With DD-PBE0 + transition-state theory with r2SCAN prefactors, we obtain for O₂ as a molecular interstitial in an amorphous InGaZnO₄ model obtained by cooling at 3 K ps⁻¹ (mean over near-void sites) (remark: a learned potential made the glass; not checked against measurements; it may sooner change its charge at most sites; a lower hop is often missed; one hop doesn't show how mobile it is) a common logarithm of the O₂ jump rate over the lowest barrier, per second, 100 °C, charge state 0 of -11.0, a common logarithm of the O₂ jump rate over the lowest barrier, per second, 250 °C, charge state 0 of -4.4 and a common logarithm of the O₂ jump rate over the lowest barrier, per second, 400 °C, charge state 0 of -0.7.

With r2SCAN on HSE06 geometries, we obtain for magnesium-site rhenium (ReMg) in MgO (magnesium oxide) [Fm-3m] (charge +3, spin 1, about D4h symmetry, nucleus: O with 1 Re at 1.95 Å and 5 Mg at 2.18 to 2.34 Å, 1.95 Å from the atom with the most spin, mean of 4 alike) (remark: in a test radical the isotropic part was over 25% off the all-electron value) an isotropic hyperfine interaction with the oxygen-17 nucleus of -5.03 MHz and a ¹⁷O anisotropic HFCC A_aniso (A∥ = A_iso + 2A_aniso) of -6.43 MHz.

With DFT (PBEsol), we obtain for the band of the umbrella of CH3 bonded to N (mixed with the antisymmetric deformation of CH3 bonded to Mo and Si; 2 modes per cell) at the reacting site after the step SiMe3(NMe2) → SiMe3* + NMe2* on pristine Mo(110) slab (cell area 1.1 nm²) (remark: such values missed their lab check in r2SCAN+rVV10; the product may have lower forms) an intensity-weighted band centre (harmonic) of 1375 cm^-1.

With HSE06 on r2SCAN geometries, we obtain for an O atom (neighbours In at 2.06 Å (which has 4 O), In at 2.10 Å (5 O), In at 2.21 Å (6 O); 2.65 Å from the defect) at an O vacancy (charge +2; the missing O was bonded to 3 In; nearest metals In at 2.1 Å, In at 2.2 Å, In at 2.5 Å, In at 3.4 Å and In at 3.8 Å) in a-In₂O₃ (remark: such values missed their lab check; a learned potential made the glass) a ¹⁷O QCC (C_Q) of 6.22 MHz and an asymmetry ηQ of the quadrupole coupling tensor of 0.30.

Calculations on Hf (hafnium) [P6₃/mmc] (under uniaxial tension along [2-1-10], all other stress components relaxed) with DFT (r2SCAN) yield a Cauchy stress at 8.1% tensile strain of 6.59 GPa, a Cauchy stress at 8.8% tensile strain of 6.36 GPa and a Cauchy stress at 10% tensile strain of 5.78 GPa.

Calculations on the ligand-exchange channel of the gas-phase Ta(CH₃)₃Cl₂ + SiH₃N(CH₃)₂ reaction leading to Ta(N(CH₃)₂)(CH₃)₃Cl + SiH₃Cl with ωB97M-V//ωB97X-D3(BJ) (remark: not checked against measurements) yield an enthalpy of the singlet transition state relative to the separated reactants at 298 K of 65.1 kJ/mol.

Calculations on interstitial H near the interface of SiO2 on relaxed Si0.25Ge0.75(001) (0.6 Å into the Si0.25Ge0.75 from interface 2, bonded to 2 Si at charge +1, bonded to 1 Si at charge -1) with hybrid DFT (HSE06) (remark: one site in one model; a metastable level; its rebonding leaves an atom further out short of a bond; this method missed its lab check) yield an ε(+1/0) − E_VBM, Si₀.₂₅Ge₀.₇₅ of 0.55 eV, a (+1/0) charge transition level below the CBM of Si₀.₂₅Ge₀.₇₅ of 0.28 eV, a thermodynamic transition level ε(+1/0) relative to the valence band maximum of amorphous SiO₂ of 4.93 eV and a depth of the (+1/0) defect level below the conduction band edge of amorphous SiO₂ of 2.54 eV.

Calculations on interstitial Zn in zinc-blende SiGe [F-43m] (an ordered alloy, charge +1, spin 1/2, about Td symmetry, nucleus: Si with 4 Ge at 2.40 Å, 7.22 Å from the atom with the most spin, mean of 4 alike) with DD-PBE0 on HSE06 geometries (remark: the isotropic part lacks core polarization) yield an isotropic ²⁹Si hyperfine parameter A_iso of -5.50 MHz and an axial component b of the ²⁹Si hyperfine tensor (A∥ = a + 2b) of 0.00 MHz.

With optB88-vdW//rev-vdW-DF2, we obtain for the reaction Rh(MeCp)(chd)* → Rh(chd)* + (MeCp)* on Rh(111) precovered with 7.6 O per nm² (1.57 nm² cell, chd: 1,3-cyclohexadiene) (remark: the same calculation in rev-vdW-DF2 missed its lab check on clean surfaces' barriers; the layer has a lower arrangement that the search missed; the search may have missed a lower arrangement of the layer; any barrier to entering the layer is left out) an apparent activation energy relative to the gas-phase reactant of -0.46 eV.

Calculations on the (111) surface of TaN (tantalum nitride) [Fm-3m] (17.8 Å slab, cut between atomic planes 1.27 Å apart, with Ta outermost on one side and N on the other, reconstructed in a cell of 3.11 × 5.38 Å, on the side cut with N outermost, for the Ta atom 0.88 Å below the outermost atom) with DFT (r2SCAN) (remark: in r2SCAN the structure is unstable, or nearly so, even before it's strained; may depend on the slab's thickness; the slab may have begun to change phase, so it may depend on the thickness; the clean faces are a reconstruction, which may need heat to form; the slab has begun to turn into another phase) yield a Bader partial charge QB (min. of 2 distinct values) of 2.29 e, a Bader partial charge QB (max. of 2 distinct values) of 2.30 e, a nearest-neighbor Ta–N distance (smaller of 2 distinct values) of 1.943 Å and a shortest Ta-N interatomic distance, higher of 2 distinct values of 1.973 Å.

With HSE06 ΔSCF on r2SCAN+rVV10 geometries, we obtain for a C atom (in CO; bonded to O, and to N and Si of the surface) of reacted Mo(CO)6 (split into C5MoO5 (on N and Si) and CO (on N and Si)) on clean β-Si₃N₄(0001) surface (surface coverage 0.67 nm⁻²) (remark: not checked against measurements; the surface is metastable, as it has a lower form; other products may be lower; less sure, as electrons probably drifted into a level that the hole pulls down) a C 1s XPS binding-energy shift w.r.t. C bonded to O and Mo in gas-phase hexacarbonylmolybdenum(0) of -0.74 eV.

With LAK on r2SCAN geometries, we obtain for a Ga atom (bonded to 5 O; 3.66 Å from the defect) at an O vacancy (charge 0; the missing O was bonded to 2 In, 1 Ga and 1 Zn; nearest metals Zn at 1.7 Å, In at 2.1 Å, In at 2.1 Å, Ga at 2.5 Å and In at 3.3 Å) in amorphous In-Ga-Zn oxide (In:Ga:Zn = 1:2:1) (remark: such values missed their lab check; a learned potential made the glass; the sign means little, as η is near 1) a C_Q (e²qQ/h) of ⁷¹Ga of 13.5 MHz.

With optB88-vdW//rev-vdW-DF2, we obtain for the reaction N2H4* → 2 NH2* on Ir(211) precovered with 1.6 hfac per nm² (1.82 nm² cell, hfac: hexafluoroacetylacetonate) (remark: not checked against measurements) a reaction energy for separately adsorbed reactants and products of -1.95 eV.

Calculations on an added Zn atom in a-Nb₂O₅ (+2 charge state, average over supercells) with DD-PBE0 on r2SCAN geometries (remark: not checked against measurements; a learned potential made the glass) yield an Em (10 Å, from lowest-energy site) of 1.11 eV.

With DFT (r2SCAN), we obtain for heavily In-doped diamond (Fd-3m, doping concentration 5.5 × 10²¹ cm⁻³, 3.12% of C lattice sites) (periodically doped with neutral impurities, r2SCAN cell parameters from before doping) (remark: not checked against measurements) a computed strain-only band gap change ΔEg on doping of -0.213 eV.

Calculations on the aqueous equilibrium [Hf(OH)6]²⁻ + C9H7NO ⇌ [Hf(C9H6NO)(OH)5]²⁻ + H2O (ligand, in any protonation state: 8-hydroxyquinolinate) with PBE0-D3(BJ)/SMD//B3LYP-D4 with 12 explicit outer waters (remark: not checked against measurements, and ωB97M-V/SMD's mean absolute error on binding constants is 2.5 log units; a structure keeps a stray imaginary mode) yield a log10(Keq) at T = 25 °C of 6.6.